DFT results

Formula, Space group, System, Theory, Remark, Result
GaAlO3, Cm, -, AM05, -, formation enthalpy -2.39 eV atom⁻¹
2H-SiC, P63mc, "neutral H_i center, Si-rich case, periodic cell with 48 atoms", PBE, doubtful: it includes the strain energy of another functional's geometry, E_form 2.82 eV